{"compound": "TiN(111) with θ(O) = 1 at the next N sites and θ(H) = 1/3 on top of the O", "system": "reaction C6H11O* + H* → C6H12O at a full inhibitor layer of 3-hexyne (bound by hexyne + H* → C6H11*; 3.1 per nm²), 1.62 nm² cell", "method": "rev-vdW-DF2//r2SCAN+rVV10", "remark": "r2SCAN+rVV10 missed its lab check on layers' densities and losses", "activation energy (E_act) [eV]": 1.68, "reaction energy ΔE, products in the adsorbed state [eV]": 1.52, "reaction energy to the separated products [eV]": 2.31, "desorption energy of the gaseous by-product [eV]": 0.79}
{"compound": "amorphous HfO2 with 6.7×10¹⁴ OH/cm²", "system": "reaction Hf(NEtMe)4 → HfC12H32N4(H)* (in which the surface's O-H bond parts, with what it took from the surface in brackets; Hf(NEtMe)4 = tetrakis(ethylmethylamido)hafnium) at a full inhibitor layer of ethanol (bound by EtOH + OH* → C2H5O* + H2O; 5.9 per nm²), less one molecule per cell,, 1.19 nm² cell", "method": "rev-vdW-DF2//r2SCAN+rVV10", "remark": "not checked against measurements; an unconfirmed saddle; crowded by its periodic images; one patch of a glass that a learned potential made", "ETS − EIS, with the adsorbed state as initial state (IS) [eV]": 0.75}
{"compound": "methylated amorphous SiO2 (a model of SiOCH), with 2.8 Si-CH3 and 1.4 OH per nm², carrying the product of O-H* + CoCp2 → O-Co(C5H5)* + CpH", "system": "reaction Co(C5H5)* + H2 → CoH(C5H5)* + H* (with that H on an atom that held the fragment), 1.45 nm² cell", "method": "rev-vdW-DF2//r2SCAN+rVV10", "remark": "not checked against measurements; a spin crossing wasn't calculated; one patch of a glass that a learned potential made; the precursor's own reaction is doubtful; the slab may have a lower form", "ETS − EIS, with the adsorbed state as initial state (IS) [eV]": 0.82, "apparent barrier (transition state vs. separated reactants) [eV]": 0.09}